* tin(IV) bromide in P21/c: r2SCAN+SOC valence-band spin splitting 0.00 meV, spin-splitting parameter α of the valence band 0.00 eV Å, conduction-band spin splitting Δc 0.00 meV, SOC-induced spin-splitting parameter α (conduction band) 0.00 eV Å
* CoBr2·4H2O in P21/c: r2SCAN+U+rVV10 46 component of the elastic stiffness tensor in Voigt notation -1.9 GPa
* Mg6Zn7 in R-3m: r²SCAN 3d orbital population per Zn atom (occupied states) 10, centre of gravity of the occupied Zn 3d states with respect to the Fermi energy -7.87 eV
* Nb14MoSn in P4/mmm: r²SCAN volume per atom 18.1 Å^3/atom